## AgBiSF2 (100) surface (Cmcm), 7.6 Å film
SevenNet-l3i5 (machine-learned potential) results
remark: doubtful: the cells may differ in a second way, such as a distortion that only some of them made, so their differences needn't come from the stated change
γ_surf: 0.22 J/m2

## La2OSe2 (110) surface (Cmc21), 8.0 Å film
PBEsol+D3(BJ) results
remark: doubtful: it includes the strain energy of another functional's geometry
γ_surf: 1.39 J/m2

## CaPdCuZn (11-20) surface (R3m), 6.4 Å film
PBEsol results
γ_surf: 1.14 J/m2

## SnAu (110) surface (Pm-3m), 7.4 Å film
MS0 results
remark: doubtful: it includes the strain energy of another functional's geometry
γ_surf: 0.45 J/m2